Calculated properties

compound & symmetry & system & functional & result & lab value \\
\hline
α-N5P3 & C2/c & - & PBE & mass per unit volume 2.68 g/cm³; decomposition energy ΔEd (compound minus competing phases) -138 meV per atom; cohesive energy 4.86 eV per atom & N5P3 (α): density = 2.77 g/cm³ \\
FeKO4P & Pmn2_1 & - & r2SCAN+U+rVV10 & mass per unit volume 2.98 g/cm³ & - \\
palladium arsenide (Pd9As) & C2/m & - & PBE & mass per unit volume 11.12 g/cm³; decomposition energy ΔEd (compound minus competing phases) 4 meV per atom; cohesive energy 3.79 eV per atom; total density of states (TDOS) at EF 1.34 per eV per atom & - \\
strontium magnesium phosphide (Sr2MgP2) & Pnma & - & r2SCAN & mass per unit volume 3.18 g/cm³; decomposition energy ΔEd (compound minus competing phases) 13 meV per atom; cohesive energy 3.64 eV per atom & - \\
La3Sb2Te4 & P2_1/m & non-spin-polarized & r2SCAN & mass per unit volume 6.77 g/cm³; cohesive energy 4.42 eV per atom; total density of states (TDOS) at EF 0.177 per eV per atom & - \\
Na4O9P2Sr2 & I4/m & - & r2SCAN & mass per unit volume 3.52 g/cm³; cohesive energy 4.98 eV per atom & - \\
manganese boride (MnB4) & P2_1/c & non-spin-polarized & r2SCAN & mass per unit volume 4.56 g/cm³; cohesive energy 5.82 eV per atom; total density of states (TDOS) at EF 0.02 per eV per atom & MnB4 (C2/m): density = 4.45 g/cm³ (X-ray density) \\
La2PdSe4 & P21/c & - & r2SCAN+rVV10 & mass per unit volume 6.61 g/cm³; decomposition energy ΔEd (compound minus competing phases) 14 meV per atom; cohesive energy 5.16 eV per atom & - \\
magnesium gallium selenide (MgGa2Se4) & Pc & - & r2SCAN+D3 & mass per unit volume 4.54 g/cm³; decomposition energy ΔEd (compound minus competing phases) -2 meV per atom & - \\
Sc2HfPt5 & P4/mmm & - & PBE & mass per unit volume 15.14 g/cm³; decomposition energy ΔEd (compound minus competing phases) 105 meV per atom; cohesive energy 6.33 eV per atom; total density of states (TDOS) at EF 0.48 per eV per atom & - \\
pyrochlore O3PbRe & - & - & r2SCAN & mass per unit volume 10.37 g/cm³; decomposition energy ΔEd (compound minus competing phases) 45 meV per atom; cohesive energy 5.22 eV per atom; total density of states (TDOS) at EF 0.26 per eV per atom & - \\
Br6H8P2Re & Fm-3m & - & r2SCAN+rVV10 & mass per unit volume 3.84 g/cm³; decomposition energy ΔEd (compound minus competing phases) -9 meV per atom; cohesive energy 2.81 eV per atom & - \\